First-principles data

interstitial H near the interface of SiO2 on Si0.5Ge0.5(001) strained to Si (1.1 Å into the amorphous SiO2 from interface 2, bonded to 1 O at charge +1, bonded to 1 Si at charge -1) was studied in r²SCAN (remark: one site in one model; one charge is only metastable; its rebonding leaves an atom further out short of a bond; the same calculation in HSE06 missed its lab check), where its Fermi level position above the Si₀.₅Ge₀.₅ VBM where the stable charge state changes between +1 and 0 equals -0.16 eV.
Within HSE, O_i near the HfO₂/SiO₂/Si₀.₅Ge₀.₅(001) interface (Si₀.₅Ge₀.₅ strained to Si) (located 0.1 Å into the amorphous SiO₂ film from interface 1, the upper (001) Si₀.₅Ge₀.₅ surface, attached to 2 Si at charge 0 and to 2 Si at charge -2) (remark: one site in one model; one charge is only metastable; the defect moves or rebonds away from this site; not converged with the cell's size; this method missed its lab check) is found to have a Fermi level position above the Si₀.₅Ge₀.₅ VBM where the stable charge state changes between 0 and -1 of 1.87 eV, a trap level (0/-1) below EC of Si₀.₅Ge₀.₅ of -1.13 eV, an Et − Ev (0/-1), a-SiO₂ of 6.35 eV, a conduction band minimum of amorphous SiO₂ minus the (0/-1) charge transition level of 1.12 eV, an Et − Ev (0/-1), a-HfO₂ of 5.58 eV and a conduction band minimum of amorphous HfO₂ minus the (0/-1) charge transition level of -0.02 eV.